{"compound": "cobalt metal (Co)", "space_group": "P6₃/mmc, no. 194", "system": "step running along [12̄10] that results from misorientation towards (101̄0) on the (101̄1) surface, unreconstructed, terrace ending in a close pair of planes, one layer high, from the vicinal (40-43) surface with terraces 17.0 Å wide, second lowest-energy edge termination in PBEsol, whose least coordinated atom is Co with 6 neighbours", "method": "r2SCAN+rVV10 on rescaled PBEsol geometries", "remark": "such dipoles came out smaller than the few measured ones", "step dipole moment per period (positive if it lowers the work function) [D]": 0.196}